Computed values

Pd₉CuBi₂ [P4/mmm], neutral copper antisite on the bismuth site (Cu_Bi), calculated in a cell of 24 atoms by GGA-PBEsol → N(E) within ~0.4 eV of E_F 0.862 states/eV per atom
As₂Se₃ [P3̄m1], isolated sheet, 3L by HSE06+D3 → ⟨d_NN⟩ 2.632 Å, separation of the outermost nuclei along the surface normal 25.49 Å, average spacing between neighboring layers 9.558 Å
NbMo₂Si₆ [C222], vanadium dopant on a molybdenum site, site fraction 1/8 by optB88-vdW (remark: doubtful: the average over energy may be far from the value at the Fermi level itself, and can even change the other way) → N(E) within ~0.4 eV of E_F 0.293 states/eV per atom
Y₃CBi [P6₃/mmc] by LDA → N(E) within ~0.2 eV of E_F 1.091 states/eV per atom
Pd₃AsSe [C2/m] by GGA-PBEsol → N(E) within ~0.2 eV of E_F 0.565 states/eV per atom
Rb₃TaS₂Se₂ [Fmm2], arsenic dopant on a sulfur site (As_S), 25% As doping by HSE → calculated largest E_g near the Fermi energy 1.502 eV, calculated E_LUMO − E_HOMO 0.858 eV, total spin moment per cell 1 μ_B, maximum spin magnetic moment on a single atom 0.383 μ_B
ScMoO4F [C2/m], neutral Sc vacancy, 28-atom cell by GGA-PBEsol (remark: doubtful: the cell isn't fully relaxed) → total spin moment per cell 3 μ_B, maximum spin magnetic moment on a single atom 0.428 μ_B
Pt3Al [P4/mbm], In substituting for Al, 1 in 8 by HSE → N(E) within ~0.4 eV of E_F 0.420 states/eV per atom
Ge₂Bi₂Te₅ [R3m], antimony dopant on a bismuth site (Sb_Bi) (site 2 of 2), site fraction 1/8 by optPBE-vdW → substitution energy E_sub 0.22 eV
Ti₂WCu(110) slab [P4/mmm], 4.5 Å thick film by GGA-PBEsol → work function 4.28 eV
15R-SiC [R3m], iridium dopant on a silicon site (Ir_Si) (site 2 of 5), site fraction 1/20 by GGA-PBEsol → substitution energy E_sub 4.57 eV
Ti₃Ta₂NbRu₆ [I4mm], neutral ruthenium antisite on the titanium site (Ru_Ti) (site 3 of 3), supercell size: 24 atoms, reference: pure elements by optPBE-vdW (remark: doubtful: it includes the strain energy of another functional's geometry) → energy of formation 1.49 eV
ScPtSn [P6̄2m] by r²SCAN → N(E) within ~0.4 eV of E_F 0.311 states/eV per atom
Hg₅ZnS₃Se₃ [P3m1], iodine dopant on a selenium site (I_Se) (site 1 of 3), site fraction 1/9 by r²SCAN → calculated E_LUMO − E_HOMO 0.000 eV
TaReS₄ [P1̄], chlorine dopant on a sulfur site (Cl_S) (site 3 of 4), site fraction 1/24 by r²SCAN (remark: doubtful: it includes the strain energy of another functional's geometry) → substitution energy E_sub -0.44 eV
RbGeF₂Cl [P2₁/m] by GGA-PBEsol → Debye temperature (elastic) 138.0 K